DFT results

| Formula | Symmetry | Theory | Result |
|---|---|---|---|
| Sc2 Sn1 | No. 194 | r2SCAN | shortest Sc–Sn bond length 2.91 Å; smallest scandium–scandium separation d_min 3.09 Å |
| As1 N1 Nb3 | No. 63 | r2SCAN | shortest Nb–N bond length 2.10 Å; shortest Nb–As bond length 2.66 Å |
| SnNSe | P21/c | r2SCAN+rVV10 | smallest nitrogen–nitrogen separation d_min 1.10 Å; shortest Sn–Se bond length 2.68 Å |
| Eu1 Np1 O3 | No. 62 | r2SCAN+U | shortest Np–O bond length 2.25 Å; shortest Eu–O bond length 2.43 Å |
| B2 Ru5 Sc1 V2 | No. 65 | r2SCAN | shortest Ru–B bond length 2.17 Å; shortest V–Ru bond length 2.53 Å; shortest Sc–B bond length 2.61 Å; shortest V–B bond length 2.62 Å |
| Ga1 K1 Sn1 Te3 | No. 63 | r2SCAN+rVV10 | shortest Ga–Te bond length 2.60 Å; shortest Sn–Te bond length 3.10 Å; shortest K–Te bond length 3.57 Å |
| Mg1 O6 Rb2 Se2 | No. 166 | r2SCAN | shortest Se–O bond length 1.70 Å; shortest Mg–O bond length 2.15 Å; shortest Rb–O bond length 2.97 Å |
| Ga4 Sn1 Te7 | No. 7 | r2SCAN+rVV10 | shortest Ga–Te bond length 2.57 Å; shortest Sn–Te bond length 2.96 Å |
| Cu2 K1 Sb2 Y1 | No. 164 | r2SCAN+rVV10 | shortest Cu–Sb bond length 2.55 Å; shortest Y–Cu bond length 3.07 Å; shortest K–Sb bond length 3.59 Å |
| F19 O5 V6 | No. 1 | r2SCAN+U+rVV10 | shortest V–O bond length 1.57 Å; shortest V–F bond length 1.73 Å |
| Ba3 In2 Sn9 | No. 71 | r2SCAN | shortest In–Sn bond length 3.01 Å; smallest tin–tin separation d_min 3.04 Å; shortest Ba–In bond length 3.55 Å; shortest Ba–Sn bond length 3.76 Å |
| Ga1 Nb1 O6 Sr2 | No. 225 | r2SCAN | shortest Ga–O bond length 1.97 Å; shortest Nb–O bond length 1.98 Å; shortest Sr–O bond length 2.79 Å |
| Fe1 Zn5 Zr6 | No. 71 | r2SCAN | shortest Zr–Fe bond length 2.81 Å; shortest Zr–Zn bond length 2.84 Å |
| Co1 Zn4 Zr5 | No. 123 | r2SCAN | shortest Zr–Co bond length 2.81 Å; shortest Zr–Zn bond length 2.87 Å |
| Al1 Br1 Hg1 Te1 | No. 156 | r2SCAN+rVV10 | shortest Al–Br bond length 2.25 Å; shortest Al–Te bond length 2.65 Å; shortest Hg–Br bond length 3.68 Å |
| Ga12 Mg6 Nb1 | No. 148 | r2SCAN | smallest gallium–gallium separation d_min 2.80 Å; shortest Mg–Ga bond length 2.82 Å; shortest Nb–Ga bond length 2.83 Å |
| La2 O6 W1 | No. 14 | r2SCAN | shortest W–O bond length 1.91 Å; shortest La–O bond length 2.39 Å |
| F6 K4 Mg1 | No. 167 | r2SCAN | shortest Mg–F bond length 2.01 Å; shortest K–F bond length 2.56 Å |
| C2 Hf4 Sb1 | No. 63 | r2SCAN | shortest Hf–C bond length 2.28 Å; shortest Hf–Sb bond length 2.80 Å |
| La2Ce3YN6 | C2/m | r2SCAN | shortest Ce–N bond length 2.47 Å; shortest Y–N bond length 2.51 Å; shortest La–N bond length 2.63 Å |
| Na2 O4 Pu1 | No. 55 | r2SCAN+U | shortest Pu–O bond length 1.87 Å; shortest Na–O bond length 2.33 Å |
| Cs2CuScCl6 | Fm-3m | r2SCAN+rVV10 | shortest Sc–Cl bond length 2.50 Å; shortest Cu–Cl bond length 2.54 Å; shortest Cs–Cl bond length 3.57 Å |
| Cu14 Pd1 Zn1 | No. 38 | r2SCAN | smallest copper–copper separation d_min 2.51 Å; shortest Pd–Zn bond length 2.54 Å |
| As3 Bi1 Sb2 Sc6 | No. 12 | r2SCAN | shortest Sc–As bond length 2.74 Å; shortest Sc–Sb bond length 2.92 Å; shortest Sc–Bi bond length 2.96 Å |
| Al1 B3 Ba3 O9 | No. 148 | r2SCAN | shortest B–O bond length 1.38 Å; shortest Al–O bond length 1.91 Å; shortest Ba–O bond length 2.72 Å |
| Br8 Li3 Pu2 | No. 2 | r2SCAN+rVV10 | shortest Li–Br bond length 2.65 Å; shortest Pu–Br bond length 2.88 Å |
| ScTeBr | Pmmn | r2SCAN+rVV10 | shortest Sc–Br bond length 2.67 Å; shortest Sc–Te bond length 2.91 Å |
| Cd2 O1 S1 | No. 62 | r2SCAN | shortest Cd–O bond length 2.14 Å; shortest Cd–S bond length 2.55 Å |
| LaY7Sc2 | Immm | r2SCAN | shortest Y–Sc bond length 3.17 Å; shortest La–Y bond length 3.39 Å; smallest yttrium–yttrium separation d_min 3.51 Å |
| Nb3 Rh1 S6 | No. 182 | r2SCAN | shortest Rh–S bond length 2.41 Å; shortest Nb–S bond length 2.46 Å |
| PdAg2Au6 | C2/m | r2SCAN | smallest gold–gold separation d_min 2.77 Å; shortest Pd–Ag bond length 2.79 Å; shortest Pd–Au bond length 2.79 Å |
| Ti3CrC2As2 | P3m1 | r2SCAN | shortest Cr–C bond length 2.14 Å; shortest Ti–C bond length 2.14 Å; shortest Cr–As bond length 2.50 Å; shortest Ti–As bond length 2.60 Å |